Computed values

IrCo3 (space group Pm-3m), on the lattice of IrPd3 by DFT (r2SCAN) => average band velocity magnitude at E_F 3.664 10⁵ m/s, spin polarisation near the Fermi level -71.32 %, maximum site-projected spin moment 2.210 Bohr magnetons
TaMo (space group Fd-3m) by DFT (r2SCAN) (remark: doubtful) => average band velocity magnitude at E_F 6.796 10⁵ m/s
hcp Rh by DFT (r2SCAN) (remark: doubtful) => average band velocity magnitude at E_F 3.888 10⁵ m/s
PtCu3 (space group Pmm2) by revTPSS (remark: doubtful) => average band velocity magnitude at E_F 6.430 10⁵ m/s
U3Si (space group Pm-3m) by hybrid DFT (HSE06) => average band velocity magnitude at E_F 4.188 10⁵ m/s
Ni2CoSn (space group F-43m) by DFT (PBEsol) => average band velocity magnitude at E_F 1.847 10⁵ m/s, spin polarisation near the Fermi level -46.56 %, maximum site-projected spin moment 0.571 Bohr magnetons
Fe2MnPd (space group Fm-3m), at 20 GPa by DFT (PBEsol) => average band velocity magnitude at E_F 1.789 10⁵ m/s, maximum site-projected spin moment 2.380 Bohr magnetons
AgInBi (space group R3m) by optB88-vdW (remark: doubtful) => average band velocity magnitude at E_F 9.560 10⁵ m/s
SiGa (space group I-4m2) by revTPSS (remark: doubtful) => average band velocity magnitude at E_F 11.86 10⁵ m/s
SbBi3 (space group Im-3m) by DFT (PBEsol) (remark: doubtful) => average band velocity magnitude at E_F 10.17 10⁵ m/s
ZrIr2Co (space group P4/mmm), -3.6% biaxial strain parallel to (100) by DFT-LDA => average band velocity magnitude at E_F 4.004 10⁵ m/s, strain energy per atom 54.32 meV atom⁻¹, average in-plane normal stress (+ tensile, − compressive) -18.40 GPa
ZrZnPbAl (space group Pmmm) by hybrid DFT (HSE06) (remark: doubtful) => average band velocity magnitude at E_F 7.567 10⁵ m/s
VZrInAl (space group P4mm) by r2SCAN+SOC (remark: doubtful) => average band velocity magnitude at E_F 3.271 10⁵ m/s
MoP2 (space group P6/mmm) by DFT (r2SCAN) (remark: doubtful) => average band velocity magnitude at E_F 5.783 10⁵ m/s
α-NiS (space group P6_3/mmc), -2.25% equibiaxial strain in (0001), other strain components zero by DFT (PBEsol) (remark: doubtful) => average band velocity magnitude at E_F 3.712 10⁵ m/s
B11 TiAg (space group P4/nmm), uniaxial strain ε = +0.8% along [110] by HLE17 (remark: doubtful) => average band velocity magnitude at E_F 2.614 10⁵ m/s
Ag2NiAu (space group P4/mmm), at 3 gigapascals by HISS+SOC => average band velocity magnitude at E_F 8.610 10⁵ m/s
LaYMgAl (space group P4mm), on the lattice of LaYAgAl by DFT-LDA (remark: doubtful) => average band velocity magnitude at E_F 2.187 10⁵ m/s
CoNiAs (space group F-43m) by HSEsol => average band velocity magnitude at E_F 4.844 10⁵ m/s
InBi (space group P-6m2), +1% uniaxial strain along [0001] by DFT (r2SCAN) => average band velocity magnitude at E_F 9.916 10⁵ m/s
CaIn2Sb (space group P4/mmm), at 4.5 gigapascals by r2SCAN+rVV10+SOC (remark: doubtful) => average band velocity magnitude at E_F 8.313 10⁵ m/s
CuInSTe (space group R3m) by WC (remark: doubtful) => average band velocity magnitude at E_F 3.636 10⁵ m/s
HfNb2Cu (space group P4/mmm) by DFT-LDA (remark: doubtful) => average band velocity magnitude at E_F 2.833 10⁵ m/s
RuIrCuZn (space group F-43m), with the lattice vectors of FeIrCuZn by DFT-LDA => average band velocity magnitude at E_F 2.392 10⁵ m/s